Computed values

crystal; symmetry; case; method; remark; result
tetragonal YScSe₂; P4/mmm, #123; -; PET-OMat-S (machine-learned potential); -; "shear modulus (Hill average) 22.56 GPa; Young's modulus (Hill average) 61.45 GPa; elastic constant C11 107.7 GPa; elastic constant C12 91.95 GPa; elastic constant C13 23.39 GPa; elastic constant C33 175.6 GPa"
tetragonal In₃P₂Sb; I4̄m2, #119; -; HSE06; -; calculated smallest direct gap 0.624 eV
hexagonal La₂Al₃Ge; P6̄m2, #187; -; r2SCAN; -; formation energy -0.66 eV/atom
Ba4Hf3O10; I4/mmm; +1.5% shear strain between [100] and [001]; PET-OMat-S (machine-learned potential); -; "energy relative to the unstrained cell 0.707 meV/atom; shear stress 0.961 GPa"
tetragonal AlN; P4₂/mnm, #136; (110) biaxial strain, ε = +1%; MEAM (force field); doubtful: it relaxed to a cell whose proportions differ from the given one's by over 8%; "energy relative to the unstrained cell 2.545 meV/atom; mean in-plane stress, positive in tension 3.722 GPa"
orthorhombic CaLaRhNi; Amm2, #38; -; r2SCAN; -; "density 6.240 g/cm³; mean distance to the nearest neighbour 2.752 Å; lattice constant a 4.127 Å; lattice constant b 4.072 Å; lattice constant c 10.79 Å; mean distance from the Rh site to its 2 nearest neighbours 2.497 Å"
tetragonal In₄PAs₂Sb; P4̄2m, #111; -; HISS; -; calculated smallest direct gap 0.555 eV
cubic Y₃Al; Pm3̄m, #221; -; r2SCAN; -; volume 27.4 Å³/atom
TiMoZn4; P4/mmm; -; r2SCAN; -; phonon-limited resistivity at 300 K 15.7 μΩ cm
trigonal TaZr₂W₃C₃; P3m1, #156; -; HSE06; doubtful: it includes the strain energy of another functional's geometry; formation energy -0.39 eV/atom
orthorhombic Rh₄AgLi; Pmmm, #47; -; MACE-MPA-0 (machine-learned potential); -; lowest optical phonon at the zone centre (negative if imaginary) 63.45 cm⁻¹
rhombohedral InGa₃P₃Sb; R3m, #160; (0001) biaxial strain, ε = +0.5%; LDA; -; "energy relative to the unstrained cell 0.568 meV/atom; mean in-plane stress, positive in tension 0.778 GPa"